Calculations on H_i–Li_Ga in GaN (gallium nitride) (charge -1) with r²SCAN (remark: such values missed their lab check, which had only other elements) yield an initial-state contribution to the Ga 2p XPS binding-energy shift from the pristine crystal, averaged over 3 atoms 3.1 Å from the defect centre of -0.20 eV, an initial-state contribution to the Ga 2p XPS binding-energy shift from the pristine crystal, averaged over 5 atoms 3.2 Å from the defect centre of -0.61 eV and an initial-state contribution to the Ga 2p XPS binding-energy shift from the pristine crystal, averaged over 3 atoms 3.4 Å from the defect centre of -0.54 eV.